formula; system; method; remark; segregation energy relative to the equivalent site in bulk NiAl (negative if bound), most stable site [eV]
Cu substituting for Al at the Σ9 (221)[1-10] symmetric tilt grain boundary in CsCl-type NiAl; 1.35 solute atoms per nm²; GGA-PBEsol; "not checked against measurements; a lower structure may exist"; -0.10